WTiMo2O8 (space group Cm) was studied in PET-OMat-S (machine-learned potential) (remark: without LO-TO splitting), where its highest Γ-point phonon frequency equals 834 cm-1.
Within r2SCAN+D4, C20H13Br2P (space group P-1) (remark: doubtful: it includes the strain energy of another functional's geometry) is found to have a ΔHf of -0.01 eV/atom.
Within HSE, In₅N₂As₃ (space group R3m, #160) is found to have a calculated band gap of 0.00 eV.
Within optB88-vdW, tantalum tungsten selenide (TaW₃Se₈) (space group Pmm2, #25) (-1.6% (010) biaxial strain) (remark: doubtful: the average over energy may be far from the value at the Fermi level itself, and can even change the other way) is found to have an electronic density of states near the Fermi level (within about 0.4 eV) of 0.290 states/eV per atom.
the Co-Pt-Ni compound Co₂Pt₂Ni₃ (space group C2/m, #12) (+2.4% uniaxial strain parallel to [010]) was studied in r²SCAN, where its atomic volume equals 12.2 Å³/atom.
Within r²SCAN, MgAsP (space group C222, #21) (+1.5% shear, axes [001] and [010]) is found to have a calculated lowest direct band-gap energy E_dir of 1.367 eV.
Nb3Mo2CrC2N4 (space group Cm) was studied in r2SCAN+rVV10, where its atomic volume equals 10.3 Å³/atom.
zirconium gold carbide (Zr₂Au₂C) (space group R-3m, #166) was studied in MACE-MPA-0 (machine-learned potential), where its ΔHf equals -0.60 eV/atom.
TiVIr6 (space group P-6m2) was studied in HSEsol, where its calculated band gap equals 0.00 eV.
cesium silver zirconium selenide (Cs₂Ag₂ZrSe₄) (space group C2, #5) was studied in PET-MAD-S 1.6+D3(BJ) (machine-learned potential), where its ΔHf equals -1.05 eV/atom.
the Pd-Pt compound Pd₅Pt (space group P-62m, #189) was studied in r2SCAN+SOC, where its calculated band gap equals 0.00 eV.
Within r²SCAN, the Pd-In-Sn compound PdInSn₄ (space group P4/mmm, #123) is found to have an electronic density of states near the Fermi level (within about 0.2 eV) of 0.405 states/eV per atom, a c11 of 83.94 GPa, a c12 of 52.39 GPa, a c13 of 50.03 GPa, a c33 of 83.38 GPa and a c44 of -11.53 GPa.